DFT results

r2SCAN run on Sc4InAl2N7 (#160), oxygen dopant on a nitrogen site (site 6 of 7), 14.3% O doping finished: computed gap between filled and empty levels = 0.000 eV
r2SCAN run on niobium phosphide (#109), arsenic dopant on a phosphorus site, site fraction 1/18 finished: computed gap between filled and empty levels = 0.034 eV
PBE run on ZrGeTe4 (#36), neutral zirconium monovacancy, 36 atoms per supercell finished: computed gap between filled and empty levels = 0.000 eV
PBEsol run on Ba2Ge (#62) finished: computed gap between filled and empty levels = 0.000 eV
LDA run on InSbNi2O6 (#146), tin dopant on an indium site, site fraction 1/4 finished: computed gap between filled and empty levels = 0.000 eV
LDA run on In5AlAs6 (#156), lead dopant on an indium site (site 1 of 5), site fraction 1/15 finished: computed gap between filled and empty levels = 0.000 eV
vdW-DF-cx run on HgZnSeTe (#160), indium dopant on a zinc site, site fraction 1/7 finished: computed gap between filled and empty levels = 0.000 eV
HSE06 run on WMoS3Se (#156), neutral sulfur-on-molybdenum antisite, 24 atoms per supercell (remark: doubtful: the step to a band edge, which was taken from another method's bands, may not hold here) finished: computed gap between filled and empty levels = 0.000 eV
PBE run on Ge3Si6C (#8) finished: computed gap between filled and empty levels = 0.043 eV
r2SCANh run on LiCuAl10O16 (#10) finished: computed gap between filled and empty levels = 2.122 eV
PBEsol run on stannite-type Cu2HgSiTe4 finished: computed gap between filled and empty levels = 0.000 eV
PBE+D3(BJ) run on Bi2SbTe3 (#156) finished: computed gap between filled and empty levels = 0.074 eV